First-principles data

A surface Zr atom (bonded to 6 O, and to N of the adsorbate; 0.8 Å below the adsorbate-free surface's top heavy atom; one of 2 alike) beside intact adsorbed SiH2(NHtBu)2 on bare (-111) surface of monoclinic ZrO₂ (coverage 0.75 per nm²) was studied in r2SCAN ΔSCF on r2SCAN+rVV10 geometries (remark: its lab check passed, but had no case like this; less sure for a transition metal in a compound), where its binding energy offset of the zirconium 3d5/2 photoemission peak from the substrate's own peak equals -0.07 eV, its initial-state contribution to the Zr 3d5/2 core-level shift relative to the substrate peak equals -0.09 eV and its final-state contribution to the Zr 3d5/2 core-level shift relative to the substrate peak equals 0.02 eV.
Within r2SCAN on HSE06 geometries, the Fe-N pair (Fe_Ga–Nᵢ) in gallium(III) nitride (charge 0, spin 2, about Cs symmetry, nucleus: Ga with 4 N at 1.94 to 1.96 Å, 3.18 Å from the atom with the most spin) (remark: the isotropic part lacks core polarization; in a test radical the isotropic part was over 25% off the all-electron value) is found to have a ⁶⁹Ga isotropic hyperfine coupling of 1.93 MHz and an anisotropic part (A∥ − a_iso)/2 of the ⁶⁹Ga hyperfine interaction of 0.72 MHz.
The C-La pair (C_Al–La_Al) in α-aluminium oxide [R-3c] (charge 0, C1 symmetry) was studied in r2SCAN meta-GGA, where its ⟨d(C–O)⟩ over 2 O neighbors of the defect C equals 1.337 angstrom and its net integrated spin magnetization equals 1 μB.
N-vacancy defect near the interface between HfO₂ and GaN(0001) (0.9 Å into the GaN from interface 2, the N face, (000-1), of GaN against HfO2, at a site bonded to 3 Ga + 1 Hf) was studied in HSE06 hybrid DFT (remark: one site in one model; shallow levels aren't counted; the defect moves or rebonds away from this site; includes a wider rearrangement of the stack), where its stable charge state at the VBM of GaN equals 3 e and its stable charge state at the CBM of GaN equals -1 e.
Within PBEsol on r2SCAN geometries, substitutional In on the Ta site (In_Ta) in tantalum hemicarbide [P-3m1] (remark: not checked against measurements) is found to have a heat of solution of indium (references: bulk In and bulk Ta) of 3.33 eV.
Within r2SCAN+rVV10, the band of the Si-O stretch of OH bonded to Si (the higher in wavenumber of 2 such; one mode per cell) at the reacting site before the step O-Hf(C5H5)(NMe2)2* → O-HfH(C5H5)(NMe2)* + MeN=CH2 (earlier: HfCp(NMe2)3 binds at O-H and loses NMe2 as HNMe2) on hydroxylated α-cristobalite SiO₂(101) (single silanols, 4.9 OH/nm²) (1.6 nm² cell) (remark: such values missed their lab check in r2SCAN+rVV10) is found to have a harmonic frequency of 976 1/cm and a harmonic wavenumber after deuteration (H → D) of 966 1/cm.
A Ga atom (bonded to 5 O; 2.90 Å from the defect) at interstitial H (charge -1; as a hydroxyl; nearest metals Zn at 2.3 Å, In at 2.5 Å, Zn at 2.6 Å, In at 2.8 Å and In at 2.8 Å) in amorphous In-Ga-Zn oxide (In:Ga:Zn = 2:1:3) was studied in r2SCAN meta-GGA (remark: such values missed their lab check; a learned potential made the glass; it may ionize in a larger cell; metals trap two of the electrons, and in HSE06 such forms are almost never as stable as charge +1), where its gallium-71 quadrupolar coupling C_Q equals 17.2 MHz and its ηQ equals 0.84.
The reaction O-H* + InCl3 → O-InCl2* + HCl (first ligand exchange) on bixbyite-structure In₂O₃(111) surface hydroxylated with 3.4 bridge-bonded OH per nm² (1.78 nm² cell) was studied in transition-state theory on ωB97M-V//r2SCAN+rVV10 (remark: r2SCAN+rVV10 missed its lab check on barriers; a barrierless path may exist; a higher saddle may lie on the way; the products lie above the transition state; the saddle may be that of another motion), where its log10 of the rate constant in s⁻¹ from the adsorbed state at 100 °C equals -9.6, its log10 of the rate constant in s⁻¹ from the adsorbed state at 200 °C equals -4.8, its log10 of the rate constant in s⁻¹ from the adsorbed state at 300 °C equals -1.6 and its log10 of the rate constant in s⁻¹ from the adsorbed state at 400 °C equals 0.7.
Within harmonic transition-state theory on RPBE//rev-vdW-DF2, the reaction Hf(N(CH3)2)3(NH)* + H* → Hf(N(CH3)2)2(NH)* + HN(CH3)2* on Hf/N-terminated HfN(100) (remark: a much lower path may exist) is found to have a base-10 logarithm of the per-site forward rate constant in s⁻¹ at 200 °C and unit coverages of -11.3, a base-10 logarithm of the per-site forward rate constant in s⁻¹ at 300 °C and unit coverages of -7.0, a base-10 logarithm of the per-site forward rate constant in s⁻¹ at 400 °C and unit coverages of -4.0 and a log10(k_rev/s⁻¹) at 300 °C, per site at unit coverages of 5.9.
diffusion of the interstitial F along the Σ3 (111)[1-10] symmetric tilt grain boundary in CsCl-type IrAl was studied in RPBE (remark: not checked against measurements; some host atoms leave their sites in the lowest form), where its migration barrier along [1-10] equals 1.07 eV, its migration barrier along [11-2] equals 1.07 eV, its lowest-direction migration energy relative to bulk equals 0.67 eV and its migration barrier in the easiest direction minus the bulk's, plus the segregation energy equals -2.83 eV.
Within rev-vdW-DF2//r2SCAN+rVV10, the reaction Ba* + 2 F* + Ga(NMe2)3(g) → Ba vacancy + BaF(NMe2)(g) + GaF(NMe2)2(g) at a top Ba atom (originally bonded to 7 F) on BaF2(111) (1.48 nm² cell) (remark: r2SCAN+rVV10 missed its lab check on which materials etch) is found to have an overall reaction energy, normalized per atom removed of 6.45 eV.
Within r2SCAN+rVV10, P/m-HfO₂(-111) (single adatom, clean surface) is found to have a d_min(adatom–O) at the saddle point of the lowest-energy hopping path of 2.22 angstrom, a transition-state height above the clean surface's topmost atom, for the lowest-barrier hop of 0.68 angstrom, a QTAIM (Bader) charge at the saddle point of the lowest-barrier hop of -0.04 e and a Hirshfeld spin moment (absolute value) of the diffusing adatom at the top of the lowest hopping barrier of 0.67 μB.
Within r2SCAN ΔSCF, an O atom (neighbours Ga at 1.91 Å (which has 4 O), Zn at 1.98 Å (4 O), Zn at 2.12 Å (4 O), Zn at 2.13 Å (5 O); 2.46 Å from the defect) at an O vacancy (charge +2; the missing O was bonded to 1 In, 1 Ga and 2 Zn; nearest metals Zn at 1.5 Å, Ga at 2.3 Å, In at 2.4 Å, Ga at 3.2 Å and Zn at 3.3 Å) in low-density a-InGaZnO₄ (ρ = 5.53 g/cm³) (remark: not checked against measurements; a learned potential made the glass; without the cell's charged background, about 0.2 eV higher per unit of positive charge) is found to have an O 1s chemical shift in binding energy, referenced to the average of all O sites in the defect-free film of 0.34 eV.
Interstitial Co (Coᵢ) in hafnon (hafnium orthosilicate) was studied in r2SCAN with HSE06 band edges (remark: a lower state may be missing; less sure for a partly filled d or f shell; an unsure finite-size correction; the host's gap may be too narrow), where its (3+/2+) defect level above the top of the valence band equals 1.61 eV and its (3+/2+) defect level below the bottom of the conduction band equals 5.63 eV.
Within ωB97M-V//r2SCAN+rVV10, the reaction Sc(Me2amd)2* + H(Me2amd)(g) → Sc(Me2amd)3* + H* (on O) (Me2amd = N,N'-dimethylacetamidinate) at a top Sc atom (originally bonded to 5 O) on clean Sc₂O₃(111) slab with the bixbyite structure (1.67 nm² cell) (remark: not checked against measurements; a state may be metastable) is found to have a ΔE_rxn for the ligand-uptake step of -0.23 eV.
Within rev-vdW-DF2, dissociation of adsorbed CHCHCH into adsorbed C₂H₂ and CH on Si/Ti-terminated C54-TiSi₂(131) (axis setting a < b < c) (remark: a much lower path may exist) is found to have a TS bond distance of the cleaving C–C bond of 1.92 angstrom, a modulus of the imaginary harmonic frequency of the transition structure on a rigid slab of 259 1/cm, a q_ads(TS), net Bader charge of -2.61 e and a zero-point energy correction to the forward activation energy of -0.10 eV.